Within SCAN, SnNaN in P6_3mc (remark: doubtful: it includes the strain energy of another functional's geometry) is found to have a heat of formation of -0.15 eV per atom. Zr3SrBa2O9 in Cmmm was studied in PBE (remark: doubtful: it includes the strain energy of another functional's geometry), where its heat of formation equals -3.26 eV per atom. Within MACE-MPA-0 (machine-learned potential), Sb2GaP3 in P-6m2 is found to have a heat of formation of 0.20 eV per atom. Within LAK, Hg5MgS3Se3 in Pm (remark: doubtful: it includes the strain energy of another functional's geometry) is found to have a heat of formation of -0.27 eV per atom. Within PET-OMat-S (machine-learned potential), a 2D sheet of NbS2 is found to have a heat of formation of -0.99 eV per atom. SnGaSr in P6_3/mmc was studied in vdW-DF-C09, where its heat of formation equals -0.67 eV per atom. In2GaAlSe6 in R3 was studied in MS2 (remark: doubtful: it includes the strain energy of another functional's geometry), where its heat of formation equals -0.58 eV per atom. Within WC, Nb2BiPS4 in P-3m1 (remark: doubtful: it includes the strain energy of another functional's geometry) is found to have a heat of formation of -0.82 eV per atom. Within PET-OMat-S (machine-learned potential), InSn in P63/mmc (remark: doubtful: it relaxed to a cell whose proportions differ from the given one's by over 8%) is found to have a heat of formation of 0.06 eV per atom. MoV4NbC6 in P-6m2 was studied in PET-OMat-S (machine-learned potential), where its heat of formation equals -0.19 eV per atom. Within PBE, Mo3Se4Te2 in P-3m1 (remark: doubtful: it includes the strain energy of another functional's geometry) is found to have a heat of formation of -0.32 eV per atom. Within PET-OMat-S (machine-learned potential), SnPbSSe in P4/mmm is found to have a heat of formation of -0.47 eV per atom. Within LDA, TiSi2C3 in P3m1 is found to have a heat of formation of -0.12 eV per atom. Au3K3Sb2 in R-3m was studied in PBE, where its heat of formation equals -0.47 eV per atom. Within PBEsol, LiAuB2C2 in Imm2 is found to have a heat of formation of 0.09 eV per atom. MnSiN2 in Pna21 (spins ferromagnetic) was studied in PBEsol, where its heat of formation equals -0.67 eV per atom.